First-principles data

crystal, method, remark, valence offset (film less substrate) [eV], conduction offset (film less substrate) [eV]
P21/c TaON(111) on Fd-3m Si(100), r2SCAN+rVV10 with HSE06 band edges, -, -2.22, -0.254
strontium hydride chloride (001) [P4/nmm]/germanium(100) [Fd-3m] junction, r2SCAN+rVV10 with HSE06 band edges, -, -1.79, 2.58
"InGaP2(100) [P-4m2] [zincblende (110)]/copper indium sulfide (101) [I-42d] junction, lattice match 3", r2SCAN+rVV10 with HSE06 band edges, -, 0.0661, 0.658
zirconia(11-1) [P2_1/c]/silver thiophosphate (100) [Pmn2_1] junction, r2SCAN+rVV10 with HSE06 band edges, -, -1.26, 1.64
SmSI(0001) [R-3m]/alumina(0001) [R-3c] junction, r2SCAN+rVV10 with HSE06 band edges, 4f levels left out, -0.365, -5.38
R-3m RbSmSe2(10-14) on R3m GeTe(11-20), r2SCAN+rVV10 with HSE06 band edges, 4f levels left out, -1.04, 0.771
Sb2TeSe2(0001) [R3m]/copper indium diselenide (101) [I-42d] junction, r2SCAN+rVV10 with HSE06 band edges, -, 0.187, -0.0508
Ba3GeO(010) [Pnma]/strontium oxide (100) [Fm-3m] junction, r2SCAN+rVV10 with HSE06 band edges, -, 3.50, -0.697